DFT results

Within r2SCAN meta-GGA, Sn incorporated on the Ge sublattice in cubic GeC₇ (P4̄3m, no. 215) (1/8 substitution) is found to have a lattice constant a of 3.873 Å, a mean distance from the doped site to its 4 nearest neighbours of 1.925 Å and a change in volume per atom of 1.583 %.

A sheet of Sb4S3Te3 (Cm) (1 layer) was studied in HSE06@PBE (remark: doubtful), where its ionization energy equals 5.88 eV.

The (110) surface of Mg3ZnO4 (P4/mmm) (4.2 Å film) was studied in GGA-PBEsol, where its electron affinity equals 2.56 eV.

The (001) surface of alpha-ZnP2 (P43212) (4.6 Å film) was studied in GGA-PBE, where its electron affinity equals 3.45 eV.

HfTiVMoO8 (P2) was studied in GGA-PBE, where its volume equals 12.5 Å³/atom.

Within r2SCAN meta-GGA, orthorhombic MgAl₂ (010) (Cmmm, no. 65) (6.3 Å thin film) (remark: doubtful: it includes the strain energy of another functional's geometry) is found to have a surface energy of 0.91 J/m2.

orthorhombic ordered NbAs₀.₅P₀.₅ (010) (Imm2, no. 44) (3.4 Å thin film) was studied in GGA-PBEsol, where its ionization energy equals 4.94 eV.

orthorhombic Ti₂CuAl (110) (Pmmm, no. 47) (4.7 Å thin film) was studied in GGA-PBE, where its density of states within about 0.2 eV of the Fermi level equals 1.371 states/eV per atom.